Computed values

Calculations on the (10-10) surface of Sc2InN3 in P-3m1 (5.6 Å film) with DFT (PBE) yield a work function of 2.83 eV.
With SevenNet-l3i5 (machine-learned potential), we obtain for CaO6PbSnSr in I-4, No. 82 a highest zone-centre vibration of the computed cell of 647.6 cm⁻¹.
Calculations on Bi substituting for Sn (site 2 of 2) in HfTiSn2S8 in P1 (1 in 4) with MACE-MPA-0 (machine-learned potential) (remark: doubtful: it includes the strain energy of another functional's geometry) yield a substitution energy of 0.87 eV.
Calculations on a (11-20) slab of ordered In0.4Ga0.4Al0.2P in R3m, No. 160 (6.0 Å thick film) with r2SCAN meta-GGA (remark: doubtful: it includes the strain energy of another functional's geometry) yield a surface energy of 0.85 J/m2.